Computed values

tetragonal V5MnRu4 (#123), (101)-oriented surface, 11.5 Å film / BEEF-vdW (remark: doubtful: it includes the strain energy of another functional's geometry) / surface energy σ 2.79 J/m²
cubic Ba2CaSeO6 (#225), (110)-oriented surface, 5.8 Å film / DFT-r2SCAN / surface energy σ 1.28 J/m²
monoclinic La3AgO6 (#10), (110)-oriented surface, 12.7 Å film / HSEsol (remark: doubtful: it includes the strain energy of another functional's geometry) / surface energy σ 0.75 J/m²
Ti4In2C (I41/amd), (001) surface, 19.1 Å film / BLYP (remark: doubtful: it includes the strain energy of another functional's geometry) / surface energy σ 0.67 J/m²
TaMoN2 (P-6m2), (11-20) surface, 4.3 Å film / DFT-r2SCAN / surface energy σ 2.73 J/m²
orthorhombic CdSiN2 (#33), (010)-oriented surface, 16.7 Å film / r2SCAN+SOC (remark: doubtful: it includes the strain energy of another functional's geometry) / surface energy σ 1.92 J/m²
orthorhombic IrSbS (#29), (010)-oriented surface, 6.0 Å film / SevenNet-l3i5 (machine-learned potential) / surface energy σ 0.87 J/m²
orthorhombic Mo3CrC4 (#44), (100)-oriented surface, 5.7 Å film / DFT-PBEsol / surface energy σ 3.66 J/m²
ilmenite-type ZnTiO3 (#148), (10-11)-oriented surface, 8.4 Å film / SevenNet-l3i5 (machine-learned potential) / surface energy σ 0.91 J/m²
trigonal RhAuSn2 (#164), (11-20)-oriented surface, 10.4 Å film / PET-OMAD-S (machine-learned potential) / surface energy σ 1.10 J/m²
tetragonal VWSn (#139), (101)-oriented surface, 12.5 Å film / DFT-r2SCAN / surface energy σ 2.14 J/m²
monoclinic YO2 (#12), (010)-oriented surface, 5.6 Å film / vdW-DF2 (remark: doubtful: it includes the strain energy of another functional's geometry) / surface energy σ 1.50 J/m²